First-principles data

* SnPb5Si2 in I-4: PET-OMAD-S (machine-learned potential) second-order elastic constant C44 21.84 GPa, Voigt-Reuss-Hill Poisson ratio ν_VRH 0.311, vL (polycrystal) 2.821 km s⁻¹, polycrystalline shear wave velocity 1.477 km s⁻¹, Debye temperature (elastic) 151.3 K
* Sc2SbAs in R-3m: PET-OMAD-S (machine-learned potential) second-order elastic constant C44 63.75 GPa, Voigt-Reuss-Hill Poisson ratio ν_VRH 0.276, vL (polycrystal) 4.930 km s⁻¹, polycrystalline shear wave velocity 2.744 km s⁻¹, Debye temperature (elastic) 324.7 K